Simulation summary

The band of the Si-O stretch of OH bonded to Si (mixed with the torsion of OH bonded to Si; 2 modes per cell) at the reacting site after the step O-H* + Hf(NEtMe)4 → O-Hf(NEtMe)3* + HNEtMe on OH-terminated α-cristobalite SiO2(101) with 4.9 single Si-OH groups per nm² (1.6 nm² cell) was studied in r2SCAN+rVV10 (remark: not checked against measurements; the product may have lower forms), where its out-of-plane IR intensity per cell equals 61 km/mol.

The band of the antisymmetric C-H stretch of CH3 bonded to Si (18 modes per cell) on Si(111)–CH3 at 100% coverage of the Si atop sites (1.2 nm² cell) was studied in r2SCAN+rVV10 (remark: not checked against measurements), where its out-of-plane IR intensity per cell equals 0.0 km/mol.

Within r2SCAN+rVV10, the band of the O-H stretch of weakly hydrogen-bonded OH bonded to two Hf (one mode per cell) at the reacting site before the step O-H* + (O)2HfCl2* → (O)3HfCl* + HCl (earlier: HfCl4 binds at O-H and loses Cl as HCl, then the grafted group loses Cl as HCl to another O-H; one surface proton had also moved) on (001) facet of monoclinic HfO2 hydroxylated to 7.6 bridging OH sites per nm² (1.1 nm² cell) (remark: not checked against measurements) is found to have an out-of-plane IR intensity per cell of 35 km/mol.